First-principles data

## WSb2 [Pa-3, cubic]
DFT (PBEsol) results
density of states within about 0.4 eV of the Fermi energy: 1.399 states/eV per atom
total energy with respect to the Pnnm structure: 449.3 meV atom⁻¹